surface reaction BCl3_ads → BCl2_ads + Cl_ads on Mo(321) with 23.4 × 10¹⁴ cm⁻² of preadsorbed B, 1.11 nm² cell
functional: RPBE//rev-vdW-DF2
remark: the surface itself rearranges; the layer rearranges into a lower form than its reference; an adsorbed state may be short-lived; the layer has a lower arrangement that the search missed; the saddle has no imaginary mode on a rigid slab; counts from the reactant's rearranged layer; the reactant is unbound in this method, so this means little
activation barrier from the adsorbed reactant: 0.05 eV

[Au(C2H9N2)(OH)]+ in water, linear, singlet, ligand bound by 1 amine N, protonated at amine N; ligand, in any protonation state: ethylenediamine
functional: ωB97M-V/SMD//B3LYP-D4 with no outer waters
Wiberg bond order from Au to the ligand's amine N: 0.38
Wiberg bond order from Au to hydroxide: 0.44

amorphous InGaZnO_x (In/Ga/Zn molar ratio 1/1/2), O atom (bonded to 2 In and 1 Ga at 1.83 to 2.16 Å), defect-free, quenched sample 6
functional: r²SCAN with semicore states
remark: such values missed their lab check; a learned potential made the glass
quadrupole coupling C_Q of ¹⁷O: 5.82 MHz

O at the Σ9 (221)[1-10] symmetric tilt grain boundary in fcc Rh, interstitial, 1.15 solute atoms per nm²
functional: LAK + Landauer transport
remark: the same calculation in r2SCAN missed its lab check on pure metals' clean boundaries; may not be converged
specific resistance added to the clean boundary's: 0.032 fΩ m²
specific resistance: 0.429 fΩ m²
mean electron reflection probability: 49.4 %
Landauer conductance per area: 1.151 ×10¹⁵ S/m²

bare Cu(111) surface, reaction Ta(NMe2)5 → C10H29N5Ta* + H* (by C-H scission; Ta(NMe2)5 = pentakis(dimethylamido)tantalum), 0.88 nm² cell, gas at 10 Pa
functional: transition-state theory on rev-vdW-DF2//r²SCAN+rVV10
remark: this method missed its lab check on sticking probabilities; assumes that the H is carried off; crowded by its periodic images
log10 of the net rate per site in s⁻¹, ignoring competing reactions (150 °C): 3.2
log10 of the net rate per site in s⁻¹, ignoring competing reactions (250 °C): 2.3
log10 of the net rate per site in s⁻¹, ignoring competing reactions (350 °C): 1.7
log10 of the net rate per site in s⁻¹, ignoring competing reactions (450 °C): 1.2

GaP (F-43m), Si on P's site at the antiphase boundary on (110), after sliding sideways from the ideal structure, charge -1
functional: HSE06 on r²SCAN geometries (VASP)
remark: not checked against measurements; the reference site may not be converged
segregation energy (on the site nearest the fault plane, negative if bound): -0.518 eV

CH2CHCCH/IrSi(011), Si-terminated, axes b < a < c
functional: r²SCAN+rVV10//rev-vdW-DF2
remark: the same calculation in rev-vdW-DF2 missed its lab check on binding energies
harmonic free energy of adsorption at 10 Pa (200 °C): -1.71 eV
harmonic free energy of adsorption at 10 Pa (300 °C): -1.40 eV
harmonic free energy of adsorption at 10 Pa (400 °C): -1.09 eV

TiN(100) (clean surface), N atom (bonded to 2 C and Ta, and to Ti of the surface; one of 3 alike) of intact adsorbed Ta(NMe2)5, coverage 0.86 per nm²
functional: PBEsol ΔSCF on r²SCAN+rVV10 geometries
remark: its lab check passed, but had no case like this
core-level N 1s binding energy (from the Fermi level, calibrated to one measured line): 398.98 eV
core-level N 1s binding-energy shift (relative to the substrate's own line): 1.55 eV

slab model of the orthorhombic Pca21 HfO2 (010) surface (free-standing, 6 cation layers), polar axis c, with 4 H2O taken up on each face per 26 Å² cell
functional: LDA on r²SCAN+rVV10 geometries
remark: not checked against measurements
energy relative to the bulk monoclinic (P21/c) phase and free H2O at 0 K: -459.8 meV per cation
energy of the crystal that it was cut from relative to the bulk monoclinic (P21/c) phase: 48.6 meV per cation

the reaction Ti(CH3)Cl* → Ti(CH3)* + Cl* on Al-terminated γ-TiAl(110)
functional: r²SCAN+rVV10//rev-vdW-DF2
remark: the same calculation in rev-vdW-DF2 missed its lab check; the energy of spin polarization is rev-vdW-DF2's; the slab's lower magnetic state isn't used
activation barrier from the adsorbed reactant: 1.11 eV

Ge(111), with one H on each top Ge atom, etch step (*Ge)3GeH + HF(g) + HF(g) → (*Ge)3GeF + HF(g) + H2(g) (HF replacing H, with a second HF as the proton's relay), 1.25 nm² cell
functional: transition-state theory on r²SCAN+rVV10
remark: this method missed its lab check on barriers
log10 of the rate constant of crossing the barrier in s⁻¹ (from the adsorbed state, 25 °C): -6.5
log10 of the rate constant of crossing the barrier in s⁻¹ (from the adsorbed state, 250 °C): 1.3
log10 of the rate constant of crossing the barrier in s⁻¹ (from the adsorbed state, 600 °C): 5.3

gaseous P(NMe2)2, name: bis(dimethylamido)phosphorus
functional: r²SCAN-D4//ωB97X-D3(BJ)
remark: not checked against measurements
vertical ionization energy: 6.07 eV
adiabatic ionization energy: 5.54 eV
adiabatic electron affinity: 0.49 eV
anion vertical detachment energy: 0.91 eV

gaseous Rh(HCOO)Cl2
functional: ωB97X-D3(BJ)
dipole moment: 3.16 D

(101) surface of α-cristobalite SiO2 bearing 2.4 trimethylsiloxy and 2.4 OH groups per square nanometer, Al atom (bonded to 3 C, and to O of the surface) of intact adsorbed AlEt3, coverage 0.61 per nm²
functional: r²SCAN ΔSCF on r²SCAN+rVV10 geometries
remark: its lab check passed, but had no case like this; one of several forms of this termination; its calibration, in a metal, may not carry over
core-level Al 2p3/2 binding energy (from the vacuum level of the adsorbate-free surface, calibrated to one measured line): 76.89 eV

gas-phase insertion pathway from TiBr4 + SiH2 to Ti(SiH2Br)Br3
functional: PW6B95-D3(BJ)//ωB97X-D3(BJ)
remark: the same calculation in ωB97M-V missed its lab check on transition metals' reaction enthalpies
reaction enthalpy at 298 K: -165.1 kJ/mol

O-vacancy defect in low-density a-InGaZnO4 (4.75 g cm⁻³), 168-atom sample no. 3
functional: r2SCAN meta-GGA
remark: a learned potential made the glass; not checked against measurements; the RPA puts such levels lower in energy
transition level below conduction band (+2/0, between each charge's most stable site): -0.04 eV